Simulation summary

With DFT-HSE06, we obtain for a (100) surface slab of LaBi$_3$ (approximately 9 Å in thickness, {110}-oriented in the parent tetragonal frame, antimony in place of the outermost bismuth) a work function of 3.64 eV.
Calculations on ordered Sc$_{0.8}$Ga$_{0.2}$N(010) [Immm, #71] (film 8.9 angstroms in thickness) with DFT-HSE06 yield a theoretical band gap of 1.64 eV.
Calculations on a Bi substitutional on Sn (Bi$_\text{Sn}$) in A15 niobium-tin [Pm$\bar{3}$n, #223] (1 out of 8) with DFT-PBEsol yield a density of states within about 0.4 eV of the Fermi level of 1.130 states/eV per atom.
Calculations on a Zr substitutional on Hf (Zr$_\text{Hf}$) (site 3 of 4) in Hf$_4$SnS$_7$Se$_3$ [P3m1, #156] (1 out of 12) with DD-PBE0 yield a theoretical widest gap near the Fermi level of 1.236 eV and a theoretical gap between filled and empty levels of 1.236 eV.